Simulation summary

1. amorphous HfO2 with 6.7 OH per nm², Cl atom (bonded to Si; one of 3 alike) of intact adsorbed Si2Cl6, coverage 0.84 per nm²: r2SCAN ΔSCF on r2SCAN+rVV10 geometries (remark: its lab check passed, but had no case like this; one small patch, and a learned potential made the glass; at best metastable, as a reacted form is lower) Cl 2p3/2 core-level binding energy (CLBE, from the surface's pre-adsorption vacuum level, aligned to one measured peak) 203.87 eV
2. bare α-Al2O3(0001), Cl atom (in C2H6ClSi; bonded to Si) of reacted SiMe2Cl2 (split into C2H6ClSi (on O) and Cl (on Al)), coverage 0.73 per nm²: PBEsol ΔSCF on r2SCAN+rVV10 geometries (remark: its lab check passed, but had no case like this; other products may be lower) Cl 2p3/2 core-level binding energy (CLBE, from the surface's pre-adsorption vacuum level, aligned to one measured peak) 204.30 eV